Computed values

LAK on r²SCAN geometries predicts that an O atom (neighbours Ga at 1.86 Å (which has 4 O), Ga at 1.91 Å (4 O), In at 2.10 Å (5 O); 1.48 Å from the defect) at an O vacancy (charge +2; the missing O was bonded to 1 In and 2 Ga; nearest metals Ga at 1.9 Å, In at 2.0 Å, Ga at 2.2 Å, In at 2.9 Å and Ga at 3.6 Å) in amorphous In-Ga-Zn-O (In:Ga:Zn = 2:3:1) (remark: such values missed their lab check; a learned potential made the glass; includes a lasting rearrangement of the glass) has an electric quadrupole coupling constant C_Q of the O-17 nucleus of 3.93 MHz and a η (EFG) of 0.41.
rev-vdW-DF2//r²SCAN+rVV10 predicts that the ligand transfer Cl* + Si(CH3)3(NMe2) → NMe2* + SiCl(CH3)3, which hands NMe2 to a top Cu atom (originally bonded to 3 Cl) on CuCl (110) (periodic surface cell, 1.60 nm² in area) (remark: not checked against measurements; other bonds change too; the product has a lower form; the whole slab distorted, so it may not be the real surface) has a reaction energy ΔE = E(separated products) − E(separated reactants) of 1.09 eV and an E<sub>des</sub>(product) of 0.85 eV.
a mean-field microkinetic model on rev-vdW-DF2 (worse than guessing on published processes) predicts that thermal ALD of NiSi2 on Si-terminated NiSi2(111) from Ni(tmeda)Cl2, then Si2Cl6, then H2 (doses: 10 Pa for 2 s then 100 Pa for 10 s then 100 Pa for 10 s, with 5 s purges, tmeda: tetramethylethylenediamine) (remark: this model missed its lab check; growth from the precursor alone may be false; the model has no sink for the precursor's carbon, so any that stays limits growth; some by-products' volatility is assumed; saturation is unsure, as dense layers rebuild the surface; no growth of NiSi2; that may be false, as this functional puts deposition too far uphill) has a net Ni atom uptake per ALD cycle at 200 °C of 0.0067 atoms/nm².
DD-r²SCAN gives an interstitial N atom in monoclinic ZrO<sub>2</sub> (P2<sub>1</sub>/c) (spin-polarized, total moment 1 μB at charge state -2 and 0 μB at charge state -3) (remark: one charge is never the lowest (negative U); such values missed their lab check) a vertical optical emission energy, conduction band to defect, charge -2 before capture of 0.91 eV and a vertical photoionization energy for electron emission from charge state -3 of 4.47 eV.
RPBE gives H diffusion along the coincidence interface of Ru(0001) with O-terminated α-quartz SiO2(0001) (matched at 13:4 surface cells, rotated by 13.9°, SiO2 strained by -0.9% and -0.9%) (remark: the same calculation in r2SCAN missed its lab check; an idealized interface; metastable, as the host can rebuild around the defect; some host atoms leave their sites in the lowest form) a H interstitial migration barrier along [2-1-10] of 1.49 eV and a H interstitial migration barrier along [01-10] of 1.49 eV.
DD-r²SCAN gives Tc on Ti's site in tetragonal SrTiO3 (I4/mcm) (net spin 1 μB at charge +2 and 2 μB at charge +1) (remark: depends on the cell's size; may include a distortion of the host itself; such barriers missed their lab check, and real ones can be far lower) a ΔE<sub>b</sub> for e⁻ capture (Marcus), initial charge state +2 of 0.45 eV and an activation barrier for capture of a hole at charge +1, Marcus model of 0.11 eV.
DD-r²SCAN gives substitutional Mo on the Ga site in ZB GaAs (ground-state structure at each charge state q) (remark: the spin is unsure) a lowest principal elastic dipole moment at charge 0 (positive sign: defect expands the lattice) of 1.0 eV, a middle principal value of the elastic dipole tensor P<sub>ij</sub> at q = 0 (positive = expands the crystal) of 1.0 eV and an elastic dipole tensor, max. principal value (q = 0, > 0 for expansion) of 2.3 eV.
BEEF-vdW on rev-vdW-DF2 geometries gives an ordered monolayer of the silanetriol C18H40O3Si (O-H* + R-Si(OH)3 → O-Si(OH)2R* + H2O, R = octadecyl) on Si(111), with one OH on each top Si atom (molecules packed at 3.13 per nm², 2 to a cell) (remark: this kind of calculation missed its lab check; such changes were mostly too negative; the silanes aren't cross-linked) a ΔΦ (vacuum level shift, no band bending) of -0.01 eV.
GGA-PBEsol gives the P21/c monoclinic phase of Hf<sub>0.5</sub>Zr<sub>0.5</sub>O<sub>2</sub> with Al dopants at 6.25% of cation sites and charge-neutralizing O vacancies at 1.56% of sites (lattice-matched to the polar phase's (001) plane under +1% biaxial strain, own minimum-energy orientation, cation disorder from a single Hf<sub>15</sub>Zr<sub>15</sub>Al<sub>2</sub>O<sub>63</sub> SQS) (remark: not checked against measurements) an energy relative to the polar orthorhombic Pca2_1 film of -49.3 meV per formula unit.
RPBE//rev-vdW-DF2 predicts that the reaction Co(cyclo[C(CHCH3)CHCHCHCH])(EtCp)* → Co(EtCp)* + cyclo[C(CHCH3)CHCHCHCH]* on Si-terminated CoSi2(111) precovered with 16.1 Si per nm² (slab area 1.49 × 10⁻¹⁴ cm² per cell) (remark: DFT didn't follow the whole path) has a forward barrier E<sub>a</sub>,fwd, referenced to the adsorbed reactant of 1.78 eV and a reverse reaction barrier with respect to separately adsorbed products of 2.70 eV.
PBEsol on r²SCAN geometries predicts that substitutional zirconium on an tungsten site in a-W<sub>39</sub>Si<sub>23</sub>N<sub>38</sub> (averaged over sites) (remark: not checked against measurements; a learned potential made the glass) has a substitutional formation energy referenced to bulk Zr and bulk W of -1.87 eV.
r²SCAN+rVV10 predicts that an unsupported ultrathin film of rutile-phase SnO<sub>2</sub> (P42/mnm) consisting of 4 cation planes parallel to (110) (cell: 2×1, cell area: 43 Å², HF uptake: 2 per face per cell) (remark: not checked against measurements; sensitive to the arrangement of H) has a magnitude of the vacuum-level offset between the two faces of 0.00 eV and an IP − IP_bare (each from the bulk valence band edge and averaged over both faces) of 0.21 eV.
ωB97M-V//r²SCAN+rVV10 gives the reaction Hf(NH2)3* + F* → Hf vacancy + HfF(NH2)3(g) at a top Hf atom (originally bonded to 6 F) on HfF<sub>4</sub> (100) (periodic surface cell, 1.52 nm² in area) (remark: not checked against measurements) an energy cost of releasing the etch product from the surface into the gas phase of 4.80 eV.
optB86b-vdW on r²SCAN geometries gives Bi diffusion via vacancies in cubic PtAl<sub>2</sub> intermetallic (Fm-3m) (Al-site substitutional–vacancy pair, vacancy also on the Al site) (remark: not checked against measurements) a solute–vacancy binding energy (positive = attractive) of 0.50 eV.
DD-PBE0 on HSE06 geometries predicts that a Zn substitutional in diamond (C) (charge 0, spin 1, about C2v symmetry, nucleus: Zn with 4 C at 1.78 to 1.84 Å, part of the defect, 1.84 Å from the atom with the most spin) (remark: the isotropic part lacks core polarization) has a ⁶⁷Zn Fermi contact parameter a of -38.1 MHz and an axial component (A∥ − A<sub>iso</sub>)/2 of the ⁶⁷Zn hyperfine tensor of -11.5 MHz.
LAK on r²SCAN geometries gives an H atom (neighbours Ga at 1.66 Å (which has 3 O), In at 2.03 Å (5 O); nearest O at 2.50 and 2.59 Å) at an O vacancy holding one H (charge +1; as H on metal; the missing O was bonded to 2 In and 1 Ga; nearest metals Ga at 1.9 Å, In at 2.1 Å, In at 2.4 Å, Ga at 3.0 Å and In at 3.1 Å) in amorphous In-Ga oxide (In:Ga = 2:1) (remark: such values missed their lab check, which had only other elements; a learned potential made the glass) a ²H quadrupole coupling C_Q (eQV_zz/h) of 0.057 MHz and a η (EFG) of 0.47.
r²SCAN+rVV10 predicts that the W monomer on Mo(110) with a quarter of the first-layer atoms replaced by Pt (remark: this method missed its lab check on metal adatoms; the added element's arrangement is assumed) has an atomic adsorption energy with respect to the isolated atom (negative means binding) of -6.676 eV.
PBEsol on r²SCAN geometries gives substitutional Cr on the Ru sublattice at an anti-phase boundary on (110) in cubic RuAl intermetallic (Pm-3m) (shift vector 1/2[1-11], laterally offset from the ideal fault structure) (remark: not checked against measurements) a segregation energy at the site closest to the fault plane (negative = bound) of -0.083 eV and a segregation energy E<sub>seg</sub> on the site near the fault with the lowest r2SCAN energy, which this method does not place lowest, negative when bound of -0.035 eV.
r²SCAN+rVV10 predicts that a single Pt adatom at a B step (with a triangular microfacet) of Mg(0001) (remark: the adatom is metastable, as it's lower once it enters or rearranges the surface) has a d<sub>NN</sub>(Mg) at the step foot of 2.44 angstrom and a Hirshfeld spin moment, absolute value, at the step's foot of 0.00 μB.
r²SCAN predicts that cubic Al<sub>3</sub>Sc intermetallic (Pm-3m) (L1₂, (001) plane, [100] shear direction, other stresses zero) (remark: past the first instability in r2SCAN) has a stored elastic energy under 24.5% shear deformation of 179.7 meV/atom, a stored elastic energy under 28% shear deformation of 217.5 meV/atom and a stored elastic energy under 29.8% shear deformation of 235.9 meV/atom.
LAK on r²SCAN geometries predicts that a Zn atom (bonded to 5 O; 3.16 Å from the defect) at an O vacancy holding one H (charge -1; as H on metal; the missing O was bonded to 1 Ga and 3 Zn; nearest metals Zn at 1.3 Å, Ga at 1.7 Å, Zn at 2.0 Å, Zn at 2.1 Å and Zn at 3.2 Å) in amorphous Ga-Zn oxide (Ga:Zn = 1:2) (remark: such values missed their lab check; a learned potential made the glass; it may ionize in a larger cell; metals trap two of the electrons, and in HSE06 such forms are almost never as stable as charge +1) has a C_Q (e²qQ/h) of ⁶⁷Zn of -22.8 MHz.
r²SCAN+rVV10 gives one Sc atom on free-standing monolayer h-BN with a four-atom hole (one N and its three neighbours) whose 6 rim atoms are replaced by O (where it lands) (remark: this method missed its lab check) an absolute out-of-plane displacement from the sheet mid-plane of 0.25 angstrom.
RPBE//rev-vdW-DF2 predicts that the reaction Al(CH3CH(CH2)CH3)(acac)* → Al(CH3CH(CH2)CH3)* + acac* on Al-terminated Ni2Al3(10-11) (acac: acetylacetonate) has a forward barrier E<sub>a</sub>,fwd, referenced to the adsorbed reactant of 0.82 eV.
r²SCAN + spin-orbit coupling gives orthorhombic ScPtGa intermetallic (Pnma) (remark: not checked against measurements) a combined area of the spin-up and spin-down Fermi surfaces of 20.8 Å⁻², an average carrier speed at the Fermi level of 5.62 ×10⁵ m/s and a Fermi-level DOS per atom of 0.431 states/(eV atom).